DFT results

When platinum–silicon divacancy in tetragonal diplatinum silicide (Pt2Si) [I4/mmm] is calculated with r2SCAN (remark: this method missed its lab check on diffusion in compounds; a lower path may exist), the migration barrier (along c) is 1.39 eV, the activation energy of diffusion, formation plus migration (along c, stoichiometric crystal at 300 °C) is 3.71 eV and the migration barrier counted from the lowest metastable state on its path (along c) is 1.15 eV.

We ran r2SCAN on decohesion at a (111) layer of rhenium atoms substituting for copper in cubic copper (Cu) [Fm-3m] (Re coverage 4.52 atoms nm⁻² or 1 per 4 primitive 1×1 cells, no net cell charge, cleavage through a 2.06 Å interlayer gap) and found that its traction (at a rigid opening of 0.25 Å) is 21.6 GPa, its traction (at a rigid opening of 0.45 Å) is 25.1 GPa, its traction (at a rigid opening of 0.65 Å) is 23.9 GPa, its traction (at a rigid opening of 0.9 Å) is 19.7 GPa, its traction (at a rigid opening of 1.4 Å) is 11.3 GPa and its traction (at a rigid opening of 2.2 Å) is 4.05 GPa.

When gaseous Zr(MeCp)Me (name: methyl(methylcyclopentadienyl)zirconium) is calculated with r²SCAN-D4//ωB97X-D3(BJ) (remark: the singlet is spin-contaminated, so the true gap is probably about twice this), the electronic energy of the singlet relative to the triplet is 0.15 eV.

When the recoil ejection of N from the surface of β-Si3N4(0001) with 6.0 F and 6.0 NH per nm² (kick along the outward normal to the N atom, which has 3 N-Si bonds to the surface and lies 1.13 Å below the highest atom, 1.50 nm² cell at 0 K) is calculated with HSE06 on r²SCAN geometries (remark: not checked against measurements), the frozen-atom removal energy (to take neutral N far away with every atom frozen) is 11.72 eV.